Calculated properties

Calculations on an O atom (of a hydroxyl; neighbours Zn at 1.99 Å (which has 4 O), In at 2.17 Å (6 O), In at 2.45 Å (6 O); H at 1.006 Å; 1.01 Å from the defect) at interstitial H (charge -1; as a hydroxyl; nearest metals Ga at 2.5 Å, Zn at 2.6 Å, Zn at 2.7 Å, In at 2.7 Å and Zn at 2.8 Å) in a-InGaZnO$_{4}$ model prepared by cooling at 270 K/ps with r²SCAN (remark: such values missed their lab check; a learned potential made the glass; it may ionize in a larger cell; metals trap two of the electrons, and in HSE06 such forms are almost never as stable as charge +1; includes a lasting rearrangement of the glass) yield a ¹⁷O QCC (C_Q) of -3.89 MHz and an electric field gradient asymmetry parameter of 0.52.